DFT results

r2SCAN predicts that Co3NiGeSi3 (space group R3, No. 146) has a density of states within about 0.2 eV of the Fermi level of 0.382 states/eV per atom.
vdW-DF2 predicts that GaZnAu2Mg (space group P3m1, No. 156) has a density of states within about 0.2 eV of the Fermi level of 0.293 states/eV per atom.
r2SCAN gives hexagonal HfB2 ([11-20] axis strained uniaxially by -1.5%) a density of states within about 0.2 eV of the Fermi level of 0.089 states/eV per atom, an energy relative to the unstrained cell of 4.180 meV/atom and a uniaxial stress, positive in tension of -9.194 GPa.
LDA gives CaSn2Sb (space group P4/mmm) (-1.5% biaxial strain in the (001) plane) a density of states within about 0.2 eV of the Fermi level of 0.473 states/eV per atom and a mean in-plane stress, positive in tension of -1.435 GPa.
HSE06 predicts that TaCo2B2 (space group I4/mmm) (-1.5% biaxial strain in the (110) plane) has a density of states within about 0.2 eV of the Fermi level of 0.318 states/eV per atom, an energy relative to the unstrained cell of 10.08 meV/atom and a mean in-plane stress, positive in tension of -11.81 GPa.
PBEsol gives Ni2CoSc3 (space group P4/mmm, No. 123) a density of states within about 0.2 eV of the Fermi level of 0.610 states/eV per atom, a spin polarisation near the Fermi level of 5.41 % and a largest spin moment on one atom of 0.424 μB.
LDA gives Rh5Ta3 (space group Cmmm, No. 65) a density of states within about 0.2 eV of the Fermi level of 0.810 states/eV per atom.
PBEsol predicts that Mg4ScAg (space group P4/mmm) has a density of states within about 0.2 eV of the Fermi level of 0.704 states/eV per atom, a shear modulus (Hill average) of 27.03 GPa, a Young's modulus (Hill average) of 68.47 GPa, an elastic constant C11 of 73.16 GPa, an elastic constant C12 of 38.93 GPa and an elastic constant C13 of 40.67 GPa.
GAM predicts that Ga2CuRu (space group P4/mmm, No. 123) (constrained to the RuIrGa2 lattice) has a density of states within about 0.2 eV of the Fermi level of 0.456 states/eV per atom and a mean Fermi velocity of 5.629 10⁵ m/s.
r2SCAN+D3(BJ) gives In5N4 (space group R-3m) a density of states within about 0.2 eV of the Fermi level of 0.073 states/eV per atom.
HSE12s gives AlInAgZr (space group Pmmm, No. 47) a density of states within about 0.2 eV of the Fermi level of 0.289 states/eV per atom and a mean Fermi velocity of 7.076 10⁵ m/s.
HSE06 predicts that SnTe (space group Pnma, No. 62) (at p = 4 GPa) has a density of states within about 0.2 eV of the Fermi level of 0.045 states/eV per atom.
r2SCAN+rVV10 predicts that TaPt2S3Se3 (space group P3m1) (-2.4% uniaxial strain along [1-100], other dimensions held) has a density of states within about 0.2 eV of the Fermi level of 0.232 states/eV per atom.
HISS gives Ti2Zr2GeSi (space group P4mm, No. 99) (under biaxial strain of +1% in the (001) plane) a density of states within about 0.2 eV of the Fermi level of 0.567 states/eV per atom, an energy relative to the unstrained cell of 2.249 meV/atom and a mean in-plane stress, positive in tension of 2.490 GPa.
HSE06 gives L12 CuAu3 ([111] axis strained uniaxially by -3%) (remark: doubtful) a density of states within about 0.2 eV of the Fermi level of 0.246 states/eV per atom, a mean Fermi velocity of 10.68 10⁵ m/s and an energy relative to the unstrained cell of 4.130 meV/atom.
r2SCAN predicts that Rh4Pt3Ir (space group R-3m, No. 166) (at p = 1.5 GPa) has a density of states within about 0.2 eV of the Fermi level of 1.452 states/eV per atom.